compound & system & method & remark & lg(r$_{net}$ / s⁻¹) per site, competing pathways excluded, T = 150 °C & lg(r$_{net}$ / s⁻¹) per site, competing pathways excluded, T = 250 °C & lg(r$_{net}$ / s⁻¹) per site, competing pathways excluded, T = 350 °C \\
\hline
amorphous SiO$_2$ with a methylated surface, used as a model of SiOCH, having 2.8 Si-CH$_3$ and 1.4 OH per square nanometer & reaction O-H* + Ta(NMe2)5 → O-Ta(NMe2)4* + HNMe2 (Ta(NMe2)5 = pentakis(dimethylamido)tantalum) at a full inhibitor layer of (dimethylamino)trimethylsilane (bound by SiMe3(NMe2) + H* → SiC3H9* + C2H7N; 0.7 per nm²), 1.45 nm² cell, gas at 10 Pa & transition-state theory on r2SCAN+rVV10 & not checked against measurements; one patch of a glass that a learned potential made; the slab may have a lower form; with estimated vibrations & -4.1 & -3.7 & -3.4 \\
amorphous Si3N4 with 4.3 NH2 and 4.3 NH per nm² & reaction N-H* + Hf(NMe2)4 → N-Hf(NMe2)3* + HNMe2 (Hf(NMe2)4 = tetrakis(dimethylamido)hafnium) at a full inhibitor layer of 2,2,6,6-tetramethyl-3,5-heptanedione (enol) (bound by Hthd + NH2* → C11H19O2* + NH3; 1.7 per nm²), less one molecule per cell,, 1.16 nm² cell, gas at 10 Pa & transition-state theory on optB88-vdW//r2SCAN+rVV10 & not checked against measurements; its edge-sharing tetrahedra may be unusually reactive; one patch of a glass that a learned potential made; the reference layer relaxed to a lower form; the slab has a lower form; with estimated vibrations & -6.5 & -6.5 & -6.7 \\